1. Mg2Zn2SnGe3O12 [R3, rhombohedral]: PBEsol (remark: doubtful: it includes the strain energy of another functional's geometry) energy of mixing from MgZnSn2O6 and MgZnGe2O6 in the R3 structure 15.05 meV/atom
2. MgZnSnGeO6 [R3, rhombohedral]: PBE (remark: doubtful: it includes the strain energy of another functional's geometry) energy of mixing from MgZnSn2O6 and MgZnGe2O6 in the R3 structure 6.931 meV/atom